First-principles data

Au [Cmcm] by PBE => density 18.15 g/cm³, mean distance to the nearest neighbour 2.850 Å, lattice constant a 2.850 Å, lattice constant b 5.184 Å, lattice constant c 4.878 Å, shortest distance from Au to another atom 2.850 Å; vs experiment: Au (native gold, Fm-3m): density 19.3 g/cm³
Pt3RuGe2Si2 [Pm, No. 6] by PBEsol => density 12.18 g/cm³, mean distance to the nearest neighbour 2.444 Å, lattice constant a 5.519 Å, lattice constant b 3.581 Å, lattice constant c 6.125 Å, β of the conventional cell 90.38 °
Ga4Al4N7Sb [Pm, No. 6] by PBEsol => density 4.876 g/cm³, mean distance to the nearest neighbour 1.951 Å, lattice constant a 5.404 Å, lattice constant b 3.171 Å, lattice constant c 12.06 Å, β of the conventional cell 91.37 °
Ag2Ga2Se3Te [P3m1, No. 156] by PBE+D3(BJ) => density 5.477 g/cm³, mean distance to the nearest neighbour 2.503 Å, lattice constant a 4.302 Å, lattice constant c 13.62 Å, mean distance from the Ag site to its 4 nearest neighbours 2.593 Å
Fe3Si [Pm-3n, No. 223] by PBEsol => density 7.374 g/cm³, mean distance to the nearest neighbour 2.290 Å, lattice constant a 4.450 Å, mean distance from the Fe site to its 14 nearest neighbours 2.586 Å; vs experiment: Fe3Si (Fm-3m): density 7.181 g/cm³ (X-ray)
MnAl [Pm-3m] by PBE (remark: not the ground state) => density 5.174 g/cm³, mean distance to the nearest neighbour 2.575 Å, lattice constant a 2.974 Å, mean distance from the Al site to its 8 nearest neighbours 2.575 Å; vs experiment: a = 2.98 Å (CsCl type); MnAl (τ (L1_0), P4/mmm): density 5.2 g/cm³
AlAsSe2Te2 [P-6m2, No. 187] by PBE+D3(BJ) => density 6.083 g/cm³, mean distance to the nearest neighbour 2.733 Å, lattice constant a 3.644 Å, lattice constant c 12.23 Å, mean distance from the Al site to its 6 nearest neighbours 2.592 Å
Hf2ZrGeO8 [Cmmm, No. 65] by r2SCAN => density 7.655 g/cm³, mean distance to the nearest neighbour 1.984 Å, lattice constant a 6.680 Å, lattice constant b 6.686 Å, lattice constant c 6.303 Å, mean distance from the Ge site to its 6 nearest neighbours 1.928 Å